Simulation summary

The band of the O-H stretch of OH bonded to Hf and Zr (one mode per cell) at the reacting site after the step O-H* + ZrCl4 → O-ZrCl3* + HCl on hydroxylated m-HfO2(-111) with 2.3 terminal and 2.3 bridging OH groups per nm² (1.3 nm² supercell) was studied in rev-vdW-DF2 (remark: the product may have lower forms), where its average length of the bonds undergoing the stretching vibration equals 0.974 Å.
the protolytic elimination of HI from HfI4 + CH3CH2OH to form Hf(CH3CH2O)I3 in the gas phase was studied in r2SCAN-D4//ωB97X-D3(BJ) (remark: the same calculation in ωB97M-V missed its lab check on transition metals' reaction enthalpies), where its ΔH_rxn at 298 K equals -29.4 kJ/mol.
solid Sn3(Me)6S3 (molecular crystal, space group P43212, 4 formula units per primitive cell) was studied in r2SCAN+rVV10//rev-vdW-DF2 (remark: the same calculation in rev-vdW-DF2 missed its lab check on differences between like compounds; melting and decomposition are ignored), where its decimal logarithm of the saturated vapour pressure in Pa at 25 °C equals -3.1, its decimal logarithm of the saturated vapour pressure in Pa at 75 °C equals -0.1, its decimal logarithm of the saturated vapour pressure in Pa at 125 °C equals 2.1, its decimal logarithm of the saturated vapour pressure in Pa at 175 °C equals 3.7 and its sublimation temperature T_sub at a vapour pressure of 1 mmHg equals 400 K.
An O atom (bonded to 2 In and 1 Ga; 2.75 Å from the defect) at interstitial H (charge -1; as H on metal; nearest metals In at 1.7 Å, Zn at 2.2 Å, Ga at 3.0 Å, In at 3.1 Å and In at 3.5 Å) in amorphous phase of In-Ga-Zn-O with 10:1:1 cation stoichiometry was studied in r2SCAN (remark: such values missed their lab check; a learned potential made the glass; usually not the lowest form at this charge; includes a lasting rearrangement of the glass), where its oxygen-17 quadrupolar coupling C_Q equals 4.93 MHz and its quadrupolar asymmetry parameter ηQ equals 0.35.
Within PBEsol, the band of the C-H stretch of CH bonded to two C and two Mo (4 modes per cell) at the reacting site before the step C5H5* → C5H4* + H* (earlier: Cp is adsorbed alone) on Mo(110) (clean) (1.1 nm² supercell) is found to have an average length of the bonds undergoing the stretching vibration of 1.098 Å.
an additional N atom in a-Ta50Si20N30 (mean across simulation boxes, uncorrected for zero-point motion) was studied in RPBE on rescaled r2SCAN geometries (remark: not checked against measurements; the glass itself settled at a site, which makes this unsure; exchange with the host's own atoms wasn't searched, and may be easier; for H in metallic glasses such barriers are mostly above the measured ones; a learned potential made the glass), where its activation energy of the diffusion coefficient equals 2.07 eV.
near-interfacial V_O in an amorphous HfO2/SiO2 bilayer, both layers amorphous (0.8 angstroms inside the SiO2 (amorphous) from interface 1) was studied in r2SCAN (remark: one site in one model; a metastable level in HSE06; a nearby site is lower; a lower state of another sort isn't counted; the same calculation in HSE06 missed its lab check), where its E(+2/+1) − EV, with EV of amorphous HfO2 equals 1.64 eV.
An O atom (bonded to 3 In and 1 Ga at 1.83 to 2.26 Å) (the lower in coupling of 2 such) in amorphous In-Ga-O with In:Ga = 2:1 (pristine, quenched model 3) was studied in HSE06 on r2SCAN geometries (remark: such values missed their lab check; a learned potential made the glass), where its oxygen-17 quadrupolar coupling C_Q equals -3.37 MHz.
An ordered alloy formed by replacing 1 out of every 16 Ru atoms with Sc in Ru in P6_3/mmc, #194 (Ru15Sc (P-6m2), uncharged cell, stretched in the [0001] direction with all other strains free to relax) was studied in r2SCAN (remark: run without spin, though a magnetic state lies lower at the highest stress), where its d(Ru–Ru) (most elongated Ru–Ru bond, tensile strain ε = 0%) equals 2.672 Å, its d(Ru–Ru) (most elongated Ru–Ru bond, tensile strain ε = 1%) equals 2.690 Å, its d(Ru–Ru) (most elongated Ru–Ru bond, tensile strain ε = 2.5%) equals 2.721 Å, its d(Ru–Ru) (most elongated Ru–Ru bond, tensile strain ε = 5%) equals 2.777 Å, its d(Ru–Ru) (most elongated Ru–Ru bond, tensile strain ε = 7.5%) equals 2.851 Å and its d(Ru–Ru) (most elongated Ru–Ru bond, tensile strain ε = 10%) equals 2.960 Å.
a bilayer of H-MoSTe (S-Mo-Te from the bottom) midway between AbA BcB and AbA CaC stacking (stacking order: bottom → top, anions: uppercase) was studied in r2SCAN+rVV10 (remark: not checked against measurements; rough, as the gap is nearly or fully closed), where its ΔE relative to AbA BcB stacking equals 22.87 meV per unit cell, its van der Waals gap (distance between facing atomic planes) equals 3.420 Å and its change in electrostatic potential from the bottom vacuum to the top vacuum equals 2601.7 mV.
the Pt(111)/w-Al0.67Sc0.33N(0001)/Pt(111) capacitor in short circuit (8 cation planes thick, ordered alloy with zigzag chains of the rarer cation, fcc Pt strained to fit the film, abrupt single-domain model, polarized from bottom to top, with one added N atom in the layer of cation plane 4 from the bottom, one per 55 Å², neutral cell) was studied in r2SCAN+rVV10 (remark: not checked against measurements), where its distance from the added N to the nearest Sc after relaxation equals 2.14 Å, its distance from the added N to the nearest N (after relaxation) equals 1.43 Å and its distance from the added N to the nearest Al after relaxation equals 1.85 Å.
Within r2SCAN, a Zn atom (with a share of the trapped electrons; neighbours O at 1.97, 1.98 and 2.16 Å; nearest metal Zn at 2.48 Å; 1.66 Å from the defect) at an O vacancy holding one H (charge -1; as H on metal; the missing O was bonded to 4 Zn; nearest metals Zn at 1.6 Å, Zn at 1.7 Å, Zn at 1.7 Å, Zn at 2.2 Å and Zn at 3.5 Å) in amorphous Ga-Zn oxide (Ga:Zn = 1:5) (remark: a learned potential made the glass; metals trap two of the electrons, and in HSE06 such forms are almost never as stable as charge +1) is found to have a s-electron gain inside the atomic sphere vs. the same atom with no defect of 0.08.
Within PBEsol, a ruthenium interstitial defect (Ru_i) in alpha-BeO (minimum-energy geometry along the jump path) (remark: a rival form or path lies close; the supercell may bias an open shell's anisotropy; not checked against measurements) is found to have a min eig(Pij), elastic dipole tensor, q = +1, EF − E_VBM = 0 (positive for expansion) of 19.3 eV, an elastic dipole tensor, middle principal component, q = +1, EF at VBM, positive if the defect expands the lattice of 25.1 eV and a highest principal component of the elastic dipole tensor, P_max (charge state +1, Fermi level at the valence band maximum, positive for expansion of the host) of 45.8 eV.
Within RPBE ΔSCF on r2SCAN+rVV10 geometries, a surface W atom (bonded to 10 W, and to N of the adsorbate; level with the adsorbate-free surface's top heavy atom; one of 3 alike) beside the adsorbed product of the step NMe2* → NMe* + CH3* (earlier: NMe2 is adsorbed alone) on W(110) (clean surface) (adsorbate coverage of 0.88 per nm²) (remark: its lab check passed, but had no case like this; the product may have lower forms) is found to have a W 4f7/2 core-level binding energy relative to EF (calibrated against one experimental peak) of 31.33 eV and a W 4f7/2 binding energy shift relative to the substrate peak of -0.06 eV.
Within CCSD(T)//ωB97X-D3(BJ), the gas-phase dissociative ionization e⁻ + Hdmamp → (CH3)2NCHC(CH3)2OH⁺ + H + 2 e⁻ (parent molecule: 1-dimethylamino-2-methyl-2-propanol) is found to have a thermochemical reaction threshold ΔE(0 K) of 9.07 eV.
Within PBEsol, the band of the rock of CH3 bonded to N (mixed with the antisymmetric N-C stretch of CH3 bonded to N; the 3rd highest in wavenumber of 3 such; 6 modes per cell) at the reacting site after the step O-H* + Hf(NMe2)4 → O-Hf(NMe2)3* + HNMe2 on MgO(111) covered with bridging OH at 13.1 per square nanometre (0.9 nm² supercell) (remark: not checked against measurements; the product may have lower forms) is found to have an absolute IR intensity A per cell (E-field perpendicular to the surface) of 0.2 km/mol.